Computed values

r2SCAN run on orthorhombic Ca₂Ag₄Zn₃Al (C222, no. 21), substitutional Cd on the Zn site (Cd_Zn) (8-fold site), 1 in every 9 substituted finished: substitutional energy = 0.08 eV
HSE03 run on Sc3CP (Cmcm) finished: density of states within about 0.2 eV of the Fermi energy = 0.602 states/eV per atom